First-principles data

Calculations on a single Al adatom on Ru(0001) under 1.5% of biaxial compression with r2SCAN+rVV10 yield a closest Ru separation at the energetically most favourable adsorption site of 2.46 Å, a perpendicular height over the clean surface's highest atom, in the most favorable site of 1.87 Å, a Bader charge at the lowest-energy site of 1.18 e and a magnitude of the Hirshfeld atomic spin population N↑ − N↓ of the adatom at the minimum-energy site of 0.00 μB.